Computed values

1. ZrSnTe in P4/nmm, No. 129: HSEsol volume 23.5 Å³ per atom